{"compound": "(10-12) grain boundary in Ru with S at interstitial site 2, in a 2-fold supercell", "method": "PET-MAD (a learned potential)", "grain boundary segregation energy per defect [eV]": -0.688, "grain boundary energy (GBE) [J/m^2]": 0.417, "grain boundary expansion [angstrom]": 0.454}
{"compound": "a Σ27(115) grain boundary in Cu with S for its tight atom", "method": "PET-MAD (a learned potential)", "grain boundary segregation energy per defect [eV]": -0.0883, "grain boundary expansion [angstrom]": 1.32}
{"compound": "a (10-15) grain boundary in Ru with C in hole 1 and O in hole 2 and C for its tight atom", "method": "PET-MAD (a learned potential)", "grain boundary segregation energy per defect [eV]": -1.24, "grain boundary energy (GBE) [J/m^2]": -0.103, "grain boundary expansion [angstrom]": 0.675}
{"compound": "a Σ5(210) grain boundary in Mo with O for its roomy atom and O for its tight atom", "method": "PET-MAD (a learned potential)", "grain boundary segregation energy per defect [eV]": -2.34, "grain boundary energy (GBE) [J/m^2]": -1.43, "grain boundary expansion [angstrom]": 1.02}